Calculated properties

According to DFT-LDA, the intermetallic WNi$_{2}$Cu(110) surface (space group P4/mmm) (thickness t = 3.8 Å) has an E$_{vac}$ − E$_{F}$ of 4.66 eV. According to r2SCAN meta-GGA, the magnesium lanthanum iron oxide MgLa$_{2}$FeO$_{6}$ (space group R$\bar{3}$) (remark: doubtful) has a density of states N(E) averaged over approximately E$_{F}$ ± 0.4 eV of 0.231 states/eV per atom and a spin polarization near E$_{F}$ of 93.80 %. According to HSE06 hybrid DFT, intermetallic Mo$_{3}$Pt$_{5}$ (space group Cmmm) has a density of states N(E) averaged over approximately E$_{F}$ ± 0.4 eV of 0.783 states/eV per atom. According to HSE06 hybrid DFT, Ga$_{2}$Al$_{2}$PSb$_{3}$ (space group Cm) has a minimum atomic pair distance r$_{min}$ of 2.389 Å. According to PET-OMat-S (machine-learned potential), intermetallic SrNiCu$_{2}$ (space group R3m) has a bulk elastic modulus of 60 GPa. According to DFT (PBEsol), the (110) face of cobalt gallium germanide Co$_{4}$Ga$_{3}$Ge (space group P4/mmm) (thickness t = 8.0 Å) has a surface energy γ of 1.41 J/m². At the SOGGA level, a sheet of UO2F2 (space group R-3m) (2 layers) shows an orientationally averaged effective hole mass (harmonic average) of 4.538 m₀. At the r2SCAN meta-GGA level, Y$_{8}$SbB$_{18}$ (space group C2/m) (near pair) (remark: doubtful) shows an E$_{int}$ of the pair (< 0 for attraction) of 0.026 eV. According to MGGAC, the rubidium sodium selenide RbNaSe (space group P4/nmm) has a m$_{e}$* of 0.30 m₀. At the r2SCAN+SOC level, the (100) face of copper germanide Cu$_{8}$Ge (space group I4/mmm) (thickness t = 7.6 Å) shows a density of states N(E) averaged over approximately E$_{F}$ ± 0.2 eV of 0.346 states/eV per atom. At the r2SCAN+SOC level, the intermetallic V$_{8}$Ir(100) surface (space group I4/mmm) (thickness t = 13.3 Å) shows a density of states N(E) averaged over approximately E$_{F}$ ± 0.2 eV of 1.091 states/eV per atom. According to HSE06 hybrid DFT, the CaBiO$_{2}$Cl(010) surface (space group P2$_{1}$/m) (thickness t = 6.1 Å) has an ionization potential of 6.07 eV. At the r2SCAN+SOC level, the InGa$_{2}$N$_{2}$As(100) surface (space group Imm2) (thickness t = 5.2 Å) (remark: doubtful: it includes the strain energy of another functional's geometry) shows a surface energy γ of 0.91 J/m². According to optB88-vdW, intermetallic V$_{6}$IrAl (space group Pm$\bar{3}$) has a density of states N(E) averaged over approximately E$_{F}$ ± 0.4 eV of 0.981 states/eV per atom. According to DFT (PBEsol), Ge$_{5}$Si (space group P2$_{1}$) has a computed maximum gap around the Fermi energy of 0.512 eV and a computed energy gap between occupied and unoccupied states of 0.512 eV. At the DFT-LDA level, Sb substituting for P (site 3 of 3) in Ca2AgCu3P4 (space group P-4m2) (25% Sb) shows a density of states N(E) averaged over approximately E$_{F}$ ± 0.4 eV of 0.340 states/eV per atom. According to r2SCAN meta-GGA, the intermetallic BaSr$_{3}$Pd(100) surface (space group I4mm) (thickness t = 12.1 Å) has a computed VBM–CBM gap of 0.00 eV. At the PBEsol+DMFT level, DyMn2Ge2 (space group I4/mmm) (remark: 4f levels left out) shows a computed VBM–CBM gap of 0.00 eV. At the DFT (PBEsol) level, the BeCd$_{2}$SeTe$_{2}$(010) surface (space group Imm2) (thickness t = 4.3 Å) shows an ionization potential of 4.89 eV. At the rVV10 level, Bi replacing Sn (Bi$_{Sn}$) in suredaite (PbSnS$_{3}$) (sublattice concentration 1/8) shows an energy of substitution of 1.04 eV. At the r2SCAN meta-GGA level, a neutral Ga vacancy in CuAu-ordered Ga2AsSb (space group P-4m2) (32-atom cell) shows an average displacement of first-nearest-neighbor atoms away from the defect site of -0.276 Å and a largest displacement magnitude among host-lattice atoms of 0.468 Å. According to r2SCAN meta-GGA, the (10-10) surface of Sr2RuGa3 (space group P63/mmc) (9.9 Å film) has a density of states N(E) averaged over approximately E$_{F}$ ± 0.2 eV of 0.584 states/eV per atom. According to HISS+SOC, the (110) face of palladium gold tin antimonide PdAu$_{2}$Sn$_{2}$Sb$_{2}$ (space group C2/m) (thickness t = 11.8 Å) (remark: doubtful: it includes the strain energy of another functional's geometry) has a surface energy γ of 0.70 J/m². At the HSE06 hybrid DFT level, Ti2Nb2C3 (space group C2/m) shows a density of states N(E) averaged over approximately E$_{F}$ ± 0.2 eV of 0.278 states/eV per atom.